DFT results

I⁻ formation from gas-phase BeI by electron attachment with loss of atomic Be by PBE0-D3(BJ)//ωB97X-D3(BJ) (remark: not checked against measurements) -> thermochemical threshold energy at 0 K -0.38 eV
amorphous HfO2 with 6.7 OH per nm², reaction [C6H13S]* + HfCp(NMe2)3 → NMe2* + [C6H13S]Hf(C5H5)(NMe2)2 (HfCp(NMe2)3 = (cyclopentadienyl)tris(dimethylamido)hafnium) at a full inhibitor layer of hexanethiol (bound by HexSH + OH* → C6H13S* + H2O; 4.2 per nm²), 1.19 nm² cell by HSE06-D3(BJ)//r2SCAN+rVV10 (remark: not checked against measurements; one patch of a glass that a learned potential made; other bonds change too; the separated products may be too high) -> reaction energy (from the separated reactants to the separated products) 1.08 eV
antiparallel PtSe2/SnS2 heterobilayer with AbC BaC stacking (PtSe2 on top), stacking written from the bottom layer up, anion sites capitalized, lattice mismatch fully accommodated by strain by rev-vdW-DF2 (remark: not checked against measurements) -> electrostatic potential step (vacuum above minus below) -101.7 mV, interlayer shear mode of rigid layers 16.7 cm-1, interlayer breathing mode of rigid layers 27.1 cm-1
N2 on O/Rh(111) at an O precoverage of 9.9 atoms/nm², slab area 1.01 × 10⁻¹⁴ cm² per cell by rev-vdW-DF2 (remark: the search may have missed a lower arrangement of the layer) -> net Bader charge on the adsorbate 0.00 e, work function change on adsorption -0.03 eV, highest harmonic wavenumber of the adsorbate 2350 cm-1
zinc-blende boron nitride, point defect Na_i by DD-RSH-CAM (remark: this charge state isn't settled) -> distance from the Na atom to its nearest neighbour, B (charge -1) 1.80 Å
low-density non-crystalline InGaZnO4 (mass density 5.24 g/cm³), In atom (bonded to 6 O at 2.11 to 2.28 Å), melt-quench model no. 8, without defects by r2SCAN (remark: such values missed their lab check, which had only other elements; a learned potential made the glass) -> quadrupole coupling C_Q of ¹¹⁵In -149 MHz, field-gradient asymmetry η 0.25
hydroxylated MgO(111), with 13.1 bridging OH per nm², band of the O-H stretch of OH bonded to three Mg (12 modes per cell), computational cell 0.9 nm² in area by PBEsol -> mean length of the stretching bonds 0.963 Å
a-SiO2 (4.1 OH/nm²), reaction Ru(tmm)(CO)3 → Ru(tmm)(CO)2* + CO (Ru(tmm)(CO)3 = tricarbonyl(trimethylenemethane)ruthenium) at a full inhibitor layer of trimethoxy(phenyl)silane (bound by SiPh(OMe)3 + H* → SiC8H11O2* + CH4O; 2.1 per nm²), less one molecule per cell,, 1.45 nm² of surface per supercell by ωB97M-V//r2SCAN+rVV10 (remark: not checked against measurements; an unconfirmed saddle; one patch of a glass that a learned potential made; the reference layer relaxed to a lower form; the slab has a lower form) -> transition-state energy (relative to the separated reactants) 0.85 eV, activation barrier (from the adsorbed state) 1.68 eV, shift of the transition-state energy by the inhibitor (inhibited less uninhibited surface, each at its best site) 0.01 eV
gas-phase reaction Al(CH2CHCH2)(N(CH3)2)2 → AlH(CH2CHCH2)(N(CH3)2) + CH3NCH2 by ωB97M-V//PBE0-D3(BJ) (remark: not checked against measurements) -> reaction enthalpy at 298 K 166.6 kJ/mol
Cu at the [1-10] Σ19 (116) symmetric tilt grain boundary in bcc Mo, 0.61 nm² per solute atom by PBEsol (remark: only its sign in r2SCAN was checked against measurements) -> Rice-Wang change in the work of separation per solute atom (negative if embrittling) (solute at its most stable site on either fracture surface) -0.39 eV
the gas-phase reaction Ru(dmbd)(CO)2 + C6H5OH → RuH(OC6H5)(dmbd)(CO)2, second reactant: a molecular model of a phenolic hydroxyl; surface modeled: an oxidised carbon mask, or a resist; dmbd: 2,3-dimethylbutadiene by transition-state theory with Eckart tunneling on ωB97M-V//ωB97X-D3(BJ) (remark: not checked against measurements; part of the path wasn't followed, so the barrier may be higher) -> log10 of the reaction probability per collision (100 °C, high-pressure limit) -16.0, log10 of the reaction probability per collision (200 °C, high-pressure limit) -14.2, log10 of the reaction probability per collision (300 °C, high-pressure limit) -12.9, log10 of the reaction probability per collision (400 °C, high-pressure limit) -12.0
alpha-aluminium oxide [R-3c], nearest-neighbor C_Al–H_i pair, spin-1/2 center with charge +1 and roughly C1 symmetry by r2SCAN on HSE06 geometries (remark: this charge is never the stable one) -> net spin on all the Al atoms 0.04 electrons, net spin on all the C atoms 0.68 electrons, net spin on all the H atoms 0.01 electrons, net spin on all the O atoms 0.27 electrons